Simulation summary

## Ga<sub>8</sub>CoZr<sub>2</sub> [P4/mmm, tetragonal]
r2SCAN results
rms group velocity of electrons at the Fermi energy: 6.54 10⁵ m/s
plasma frequency for light polarized along a: 5.61 eV
b-axis plasma frequency: 5.61 eV
intraband plasma frequency for c-axis polarisation: 3.31 eV

## HfGe [Pnma, orthorhombic]
r2SCAN results
rms group velocity of electrons at the Fermi energy: 5.26 10⁵ m/s
plasma frequency for light polarized along a: 2.44 eV
b-axis plasma frequency: 2.66 eV
intraband plasma frequency for c-axis polarisation: 2.58 eV

## HfZrSb [P4/nmm]
r2SCAN results
rms group velocity of electrons at the Fermi energy: 5.04 10⁵ m/s
plasma frequency for light polarized along a: 4.48 eV
b-axis plasma frequency: 4.48 eV
intraband plasma frequency for c-axis polarisation: 2.29 eV

## Hf<sub>3</sub>LiN<sub>4</sub> [I4/mmm, tetragonal]
r2SCAN results
rms group velocity of electrons at the Fermi energy: 9.07 10⁵ m/s
plasma frequency for light polarized along a: 5.39 eV
b-axis plasma frequency: 5.39 eV
intraband plasma frequency for c-axis polarisation: 4.13 eV